Formula & Symmetry & System & Method & Result \\
\hline
TiAl2 & P63/mmc & (10-10) surface, 8.8 Å film & EAM (force field) & surface formation energy 1.05 J/m2 \\
TaNbMoMn(110) slab & F-43m, No. 216 & 11.0 Å film & SevenNet-0 (machine-learned potential) & surface formation energy 2.49 J/m2 \\
CeNi$_{2}$Al$_{3}$ & P6/mmm, No. 191 & K incorporated on the Ce sublattice (K$_{Ce}$), 1 in 6 & r2SCAN meta-GGA & cell parameter a 5.299 Å; c 3.999 Å; ⟨d⟩ from the doped site to its 18 NNs 3.278 Å; relative change in volume per atom 1.267 % \\
Mg2Pd4In3 & P-3m1 & (11-20) surface, 4.5 Å film & DFT (PBEsol) & E$_{vac}$ − E$_{F}$ 4.18 eV \\